CsKBiF6 in P3m1 by PBEsol (remark: doubtful: the cell and its end members may not have kept one structure) => energy of mixing from Cs2BiF6 and K2BiF6 in the P-3m1 structure 10.53 meV/atom